Computed values

crystal	functional	strain at the best match to 4H-SiC(0001) that keeps its symmetry [%]	smallest cell that fits 4H-SiC(0001) within 2% [Å²]	strain at the best simple match to 4H-SiC(0001) that keeps its symmetry [%]	strain at the best simple match to 4H-SiC(0001) [%]
Y2Hf2O7 pyrochlore	r2SCAN	16.8	164	16.8	16.8